Simulation summary

With HSE06 hybrid DFT, we obtain for YSc2In3N6 (space group P-3m1) a calculated direct band gap of 2.160 eV. With PET-MAD-S 1.6 (machine-learned potential), we obtain for Zn2SiGeN4 (space group Pc) a volume of 11 Å3/atom. Calculations on La2FeAlO6 (space group I4/m) (-1.5% biaxial strain in the (001) plane) with DFT (PBEsol) (remark: not the ground state; doubtful: two programs disagree under PBEsol) yield an E(ε) − E(0) of 5.177 meV/atom. With HSE06 hybrid DFT, we obtain for NaFeO3 (space group R-3) a calculated electronic band gap of 2.7 eV. With HSE06+D3(BJ), we obtain for BiN2F5 (space group Immm) (on the lattice of SbN2F5) (remark: without LO-TO splitting) a top zone-centre optical mode of 2481 1/cm. With DFT (PBEsol), we obtain for SrBiBS4 (space group C2/m) ((100)-plane biaxial strain: -2.4%) (remark: without LO-TO splitting) a top zone-centre optical mode of 919 1/cm. Calculations on Ag2CuSbS4 (space group I-4) with HSE12 yield a calculated electronic band gap of 1.6 eV. With PET-MAD-S 1.6 (machine-learned potential), we obtain for W3Ge5As (space group C2) a formation energy from the elements of 0.2 eV/atom. With r2SCAN meta-GGA, we obtain for RbLi2InBr5Cl (space group P1) (under an applied pressure of 4 GPa) a calculated electronic band gap of 3.7 eV. With HSE06 hybrid DFT, we obtain for PdSb2 (space group Pnnm) (+1.2% uniaxial strain parallel to [010]) a lowest q = 0 optical phonon frequency ν_opt (minus sign if imaginary) of 70.82 1/cm. With r2SCAN+rVV10, we obtain for 4H-SnS2 ((0001)-plane biaxial strain: +4.5%) a volume of 24 Å3/atom. Calculations on AuAg2Zn (space group I-4m2) with r2SCAN meta-GGA yield a basal-plane resistivity scaling figure of merit (ρ_0λ) of 8.826 10⁻¹⁶ Ω m² and a bulk resistivity × MFP, c direction of 7.988 10⁻¹⁶ Ω m². With HSE06+BSE, we obtain for TiCl4 (space group I-42m) an electron–hole binding energy of the lowest direct excitonic state of 2.727 eV and an optical gap (lowest bright exciton) of 2.453 eV. With DFT-LDA, we obtain for TaV3Ga2C2 (space group P3m1) a volume of 12 Å3/atom. Calculations on WCo2 (space group Fd-3m) with PBEsol+DMFT yield a calculated electronic band gap of 0.0 eV. With r2SCAN meta-GGA, we obtain for Ag3TaSSe3 (space group R3m) ((0001)-plane biaxial strain: -0.75%) an ε_⊥ (normal to the (0001) plane) of 0.827 %.